LaTi(PO₄)₂ (C2) | r2SCAN+U | mean-field estimate of the ordering temperature: 2.4 K | Weiss constant θ: -1.7 K
Ba₂YNbO₆ (Fm3̄m) | DFT-r2SCAN | linear pressure coefficient of Eg: 16.4 meV/GPa | calculated derivative of the band gap with respect to ln V: -2.43 eV | calculated direct-gap volume deformation potential aV: -2.41 eV | bulk modulus under hydrostatic loading: 148 GPa